| formula | space group | system | expt. | functional | result |
|---|---|---|---|---|---|
| tetragonal strontium molybdate | - | - | shear modulus = 36.37 GPa (298 K, Hill average from single-crystal elastic constants, ultrasonic pulse), Young's modulus = 87 GPa | r2SCAN | shear modulus 36 GPa; Young's modulus 92 GPa |
| Ba8Sc3Sb5O24 | Pm-3m, #221 | - | - | r2SCAN | shear modulus 91 GPa; Young's modulus 228 GPa |
| GaGeSe | P-3m1, #164 | (10-12) facet | - | r2SCAN+D4 | surface energy 0.85 J/m2 |
| BaSiI | Pmm2, #25 | - | - | r2SCAN | magnetic moment 0.00 μB/atom |